Computed values

Y5P in R-3m, no. 166 by r2SCAN → unit-cell parameter a 3.766 angstrom, cell parameter along the c axis 45.75 angstrom, crystallographic density Dx 4.215 g cm⁻³, mean nearest-neighbor separation 3.168 angstrom, average distance from P to its 6 nearest neighbors 2.728 angstrom
Hf2TaWSi2 in Pmn21, no. 31, 2:2 superlattice by SG4 → density of states within about 0.4 eV of the Fermi energy 0.266 states/eV per atom
La4GePTe2 in Cmmm, no. 65 by r2SCAN → density of states within about 0.4 eV of the Fermi energy 0.332 states/eV per atom
InCrFBrCl in Pmmm, no. 47, 3:3 superlattice by PBEsol+DMFT → calculated Eg 1.45 eV
Y2FeAg in P4/mmm, no. 123 by PBEsol (remark: doubtful) → degree of spin polarisation around EF -30.20 %
Ca2In2S5, two-dimensional crystal, 2L, θ = 0°, S aligned over a deeper S atom by rVV10 → CBM depth below vacuum 5.28 eV
Zn2Ga2O5 in R3m, no. 160 by MACE-MPA-0 (machine-learned potential) → Voigt–Reuss–Hill shear modulus 46.49 GPa, Hill-averaged Young's modulus 126.8 GPa, C11 217.7 GPa, C12 150.0 GPa, C13 99.60 GPa, C33 262.0 GPa
ScTiCuAl3 in P-6m2, no. 187, 2:2 superlattice by OFR2 → atomic volume 16.2 Å^3/atom
Pd5Ru in Cmmm, no. 65 by SevenNet-0 (machine-learned potential) → Voigt–Reuss–Hill shear modulus 43.56 GPa, Hill-averaged Young's modulus 121.1 GPa, maximum zone-centre vibrational frequency of the computational cell 184.4 cm⁻¹, Poisson's ratio from the Hill-averaged bulk and shear moduli 0.390, longitudinal sound velocity vl (polycrystalline) 4.589 km/s, shear sound speed (polycrystalline) 1.947 km/s
HfZrAl in C2/m, 2 + 2 superlattice by PBEsol → enthalpy of formation -0.28 eV atom⁻¹
GdScCu4 in Pmma, no. 51, 1:1 superlattice by HSE06 → enthalpy of formation -0.18 eV atom⁻¹
ordered Cd0.5Hg0.5Ru2P in Amm2, no. 38, 1:1 superlattice by r2SCAN → enthalpy of formation -0.26 eV atom⁻¹
ZrSeHBr in R3m, no. 160 by HSE06+D3 → calculated Eg 2.53 eV
ordered LaTa0.5Nb0.5O4 in Cm, no. 8, 1:1 superlattice by PBEsol (remark: doubtful) → directionally averaged hole effective mass (harmonic mean) 2.358 m0
CVMo in P3m1, 3 + 3 superlattice by RPA@r2SCAN → enthalpy of formation -0.30 eV atom⁻¹
Ni4SnBiSb2 in Pmm2, no. 25, 1:1 superlattice by r2SCAN → average distance from Bi to its 7 nearest neighbors 2.797 angstrom